Simulation summary

[r²SCAN] wurtzite InAs in P63mc: shear modulus (Hill average) = 28.16 GPa, Young's modulus (Hill average) = 72.54 GPa, elastic constant C11 = 98.04 GPa, elastic constant C12 = 42.21 GPa, elastic constant C13 = 29.67 GPa, elastic constant C33 = 114.7 GPa; vs observed: InAs (F-43m): shear modulus = 30.5 GPa (isotropic average), Young's modulus = 76 GPa (polycrystal)
[optB88-vdW] MgSnO3 in Pm-3m: shear modulus (Hill average) = 73.25 GPa, Young's modulus (Hill average) = 187.6 GPa, elastic constant C11 = 276.4 GPa, elastic constant C12 = 75.61 GPa, elastic constant C44 = 59.18 GPa